Q: What does rMS-RPBEl give for A15 V3Si (space group Pm-3n)?
A: The density of states N(E) averaged over approximately EF ± 0.2 eV is 1.510 states/eV per atom.

Q: What does r2SCAN+SOC give for Cu5AuIn2 (space group I4/mmm) (on the lattice of Pd5AuIn2)?
A: The density of states N(E) averaged over approximately EF ± 0.2 eV is 0.305 states/eV per atom.

Task: estimate the DFT (r2SCAN) result for Ni2SnSb (space group P-6m2) (biaxially strained by +2.4% in the (0001) plane).
Answer: density of states N(E) averaged over approximately EF ± 0.2 eV 0.473 states/eV per atom, mean Fermi speed 6.910 10⁵ m/s, isotropically averaged Drude plasma energy 6.306 eV, intraband plasma frequency ωp (E ∥ ab) 7.001 eV, Drude plasma energy ħω_p along the c axis 4.612 eV and (ρλ)_avg over directions 9.970 10⁻¹⁶ Ω m²

Task: estimate the MGGAC result for RuB2 (space group Pmmn).
Answer: density of states N(E) averaged over approximately EF ± 0.2 eV 0.176 states/eV per atom

Q: What does r2SCAN+rVV10 give for Ti3ReNi2 (space group P4/mmm) (+3% uniaxial strain along [100], other dimensions held)?
A: The density of states N(E) averaged over approximately EF ± 0.2 eV is 1.048 states/eV per atom, the E(ε) − E(0) is 11.00 meV/atom and the axial stress under uniaxial loading (tensile positive) is 8.276 GPa.

Q: What does DFT (PBEsol) give for Ti2MoAu (space group Fm-3m) (remark: doubtful: the average over energy may be far from the value at the Fermi level itself, and can even change the other way)?
A: The density of states N(E) averaged over approximately EF ± 0.2 eV is 0.955 states/eV per atom.

Q: What does hybrid DFT (HSE06) give for Mo3Rh2Pt (space group P4/mmm) (with the lattice vectors of V3Rh2Pt)?
A: The density of states N(E) averaged over approximately EF ± 0.2 eV is 0.326 states/eV per atom.

Q: What does hybrid DFT (HSE06) give for Ge9C (space group R3m) (uniaxial strain ε = -0.8% along [0001])?
A: The density of states N(E) averaged over approximately EF ± 0.2 eV is 0.052 states/eV per atom, the E(ε) − E(0) is 0.744 meV/atom and the axial stress under uniaxial loading (tensile positive) is -1.446 GPa.

Q: What does HSEsol give for ZnY3N (space group Pm-3m) (with the lattice vectors of MgY3N)?
A: The density of states N(E) averaged over approximately EF ± 0.2 eV is 0.699 states/eV per atom.

Q: What does WC give for CaAg4Zn2 (space group I4/mmm)?
A: The density of states N(E) averaged over approximately EF ± 0.2 eV is 0.353 states/eV per atom.

Task: estimate the WC result for Sn2GeSi5 (space group P3m1) (biaxially strained by +0.8% in the (0001) plane) (remark: doubtful: the average over energy may be far from the value at the Fermi level itself, and can even change the other way).
Answer: density of states N(E) averaged over approximately EF ± 0.2 eV 0.095 states/eV per atom

Q: What does hybrid DFT (HSE06) give for WCoPt (space group Imm2)?
A: The density of states N(E) averaged over approximately EF ± 0.2 eV is 0.453 states/eV per atom, the mean Fermi speed is 6.604 10⁵ m/s, the G_VRH is 143.2 GPa, the aggregate Young's modulus Y (VRH) is 372.2 GPa, the Voigt-Reuss-Hill Poisson ratio ν_VRH is 0.300 and the aggregate compressional wave velocity VP is 5.282 km s⁻¹.

Task: estimate the DFT (PBEsol) result for ZrGa (space group P4/mmm) (with the lattice vectors of ZrAl).
Answer: density of states N(E) averaged over approximately EF ± 0.2 eV 0.662 states/eV per atom, mean Fermi speed 5.494 10⁵ m/s, isotropically averaged Drude plasma energy 5.799 eV, intraband plasma frequency ωp (E ∥ ab) 6.241 eV, Drude plasma energy ħω_p along the c axis 4.794 eV and (ρλ)_avg over directions 9.494 10⁻¹⁶ Ω m²

Q: What does WC give for ScSbSe (space group P4/nmm) (uniaxial strain ε = +1.5% along [001])?
A: The density of states N(E) averaged over approximately EF ± 0.2 eV is 0.433 states/eV per atom.

Task: estimate the optB86b-vdW result for Pd2AuZn3 (space group P4/mmm) (+0.5% biaxial strain in the (001) plane).
Answer: density of states N(E) averaged over approximately EF ± 0.2 eV 0.305 states/eV per atom, E(ε) − E(0) 0.131 meV/atom and average in-plane stress (σxx + σyy)/2 (tensile > 0) 0.228 GPa

Q: What does DFT (PBEsol) give for YPtAu2 (space group P4/mmm)?
A: The density of states N(E) averaged over approximately EF ± 0.2 eV is 0.668 states/eV per atom and the mean Fermi speed is 4.629 10⁵ m/s.

Task: estimate the DFT (r2SCAN) result for Ta2CO (space group P3m1) (with the lattice vectors of Ta2CN).
Answer: density of states N(E) averaged over approximately EF ± 0.2 eV 0.148 states/eV per atom, isotropically averaged Drude plasma energy 2.640 eV, intraband plasma frequency ωp (E ∥ ab) 3.006 eV, Drude plasma energy ħω_p along the c axis 1.685 eV, (ρλ)_avg over directions 41.88 10⁻¹⁶ Ω m² and product of resistivity and electron mean free path in the ab plane 33.30 10⁻¹⁶ Ω m²

Task: estimate the MS0 result for CuNiGaAl (space group P4mm).
Answer: density of states N(E) averaged over approximately EF ± 0.2 eV 0.230 states/eV per atom and mean Fermi speed 9.102 10⁵ m/s

Task: estimate the DFT (PBEsol) result for BaReN3 (space group Cmcm) (with the lattice vectors of BaMnN3).
Answer: density of states N(E) averaged over approximately EF ± 0.2 eV 0.270 states/eV per atom

Task: estimate the vdW-DF2 result for BaPt3P (space group P4mm) (with the lattice vectors of SrPt3P).
Answer: density of states N(E) averaged over approximately EF ± 0.2 eV 0.605 states/eV per atom

Task: estimate the DFT (LDA) result for CoPdNi2 (space group R3m) (biaxially strained by -1.2% in the (0001) plane).
Answer: density of states N(E) averaged over approximately EF ± 0.2 eV 1.328 states/eV per atom, mean Fermi speed 2.706 10⁵ m/s, spin polarisation of the electronic states near the Fermi level -70.72 % and maximum local spin moment 1.714 μ_B

Q: What does DFT (r2SCAN) give for CaCoMnGe2 (space group I-4m2) (+1.5% biaxial strain in the (001) plane, other dimensions held)?
A: The density of states N(E) averaged over approximately EF ± 0.2 eV is 0.704 states/eV per atom, the spin polarisation of the electronic states near the Fermi level is -29.48 %, the maximum local spin moment is 3.609 μ_B, the E(ε) − E(0) is 9.019 meV/atom and the average in-plane stress (σxx + σyy)/2 (tensile > 0) is 2.608 GPa.

Task: estimate the WC result for NbPt3 (space group Pm-3m) (with the lattice vectors of NbCo3).
Answer: density of states N(E) averaged over approximately EF ± 0.2 eV 0.954 states/eV per atom and mean Fermi speed 3.569 10⁵ m/s

Q: What does HSE03 give for Tl2At3 (space group I41/amd) (remark: doubtful: the k-mesh, or the interpolation on it, may be too coarse)?
A: The density of states N(E) averaged over approximately EF ± 0.2 eV is 0.061 states/eV per atom.

Q: What does DFT (LDA) give for Hg2Pb2AsP2Sb (space group C2) (on the lattice of Cd2Pb2AsP2Sb)?
A: The density of states N(E) averaged over approximately EF ± 0.2 eV is 0.144 states/eV per atom.

Task: estimate the hybrid DFT (HSE06) result for MoSi2C3 (space group Imm2).
Answer: density of states N(E) averaged over approximately EF ± 0.2 eV 0.239 states/eV per atom

Q: What does DFT (PBEsol) give for TaNbGe2Si2 (space group Amm2)?
A: The density of states N(E) averaged over approximately EF ± 0.2 eV is 0.293 states/eV per atom, the G_VRH is 135.5 GPa, the aggregate Young's modulus Y (VRH) is 322.4 GPa, the isotropically averaged Drude plasma energy is 5.433 eV, the (ρλ)_avg over directions is 13.34 10⁻¹⁶ Ω m² and the Voigt-Reuss-Hill Poisson ratio ν_VRH is 0.190.

Q: What does DFT (r2SCAN) give for PdInO2 (space group P63/mmc)?
A: The density of states N(E) averaged over approximately EF ± 0.2 eV is 0.134 states/eV per atom.

Task: estimate the TASK result for BaAs2 (space group P21/m).
Answer: density of states N(E) averaged over approximately EF ± 0.2 eV 0.149 states/eV per atom

Task: estimate the DFT (LDA) result for BaCaMg (space group Imma).
Answer: density of states N(E) averaged over approximately EF ± 0.2 eV 1.261 states/eV per atom

Task: estimate the DFT (r2SCAN) result for Hf2BSe MAX phase.
Answer: density of states N(E) averaged over approximately EF ± 0.2 eV 0.376 states/eV per atom

Task: estimate the DFT (PBEsol) result for TiMoAlN (space group P-6m2).
Answer: density of states N(E) averaged over approximately EF ± 0.2 eV 0.492 states/eV per atom, G_VRH 113.1 GPa, aggregate Young's modulus Y (VRH) 281.2 GPa, elastic tensor component C11 316.6 GPa, elastic tensor component C12 81.88 GPa and elastic tensor component C13 130.1 GPa